With r2SCAN+rVV10, we obtain for isolated Hf adatom on an unsupported 1T-HfS₂ monolayer (remark: a further charge may be stable) a most stable charge with Fermi level in mid gap of 1 e.